Computed values

Compound; Space group; Functional; Result
La2Ir2Al intermetallic; C2/c, no. 15; r2SCAN; "L* (CIELAB colour) 75; a* coordinate in CIELAB color space 3; colour coordinate b* 0.00; C* value in CIELAB color space 3"
Ti3CTe3; P21/m, no. 11; r2SCAN; "d_NN(Ti–C) 2.08 angstrom; d_NN(Ti–Te) 2.66 angstrom"
SrYb2SbBr3; P4/mmm, no. 123; r²SCAN+rVV10; "EFG tensor eigenvalue V_zz for Sr -8.04 ×10²¹ V/m²; (V_xx − V_yy)/V_zz at the Sr site 0.00; size of the Sr NMR quadrupolar coupling C_Q 59.3 MHz; highest ν_NQR(Sr) 9.88 MHz; EFG tensor eigenvalue V_zz for Sb -3.89 ×10²¹ V/m²; (V_xx − V_yy)/V_zz at the Sb site 0.00"
C14H8Cu2N14; P21/c, no. 14; r²SCAN+rVV10; cell volume per atom 12.3 Å3/atom